DFT results

formula & system & method & remark & core-level Zr 3d5/2 binding-energy shift (relative to the substrate's own line) [eV] \\
\hline
clean monoclinic ZrO2(-111) slab & surface Zr atom (bonded to 6 O, and to Cl of the adsorbate; 1.4 Å below the adsorbate-free surface's top heavy atom; one of 3 alike) beside intact adsorbed Si2Cl6, areal coverage of 0.75 per square nanometer & HSE06 ΔSCF on r2SCAN+rVV10 geometries & its lab check passed, but had no case like this; at best metastable, as a reacted form is lower; less sure for a transition metal in a compound & 0.09 \\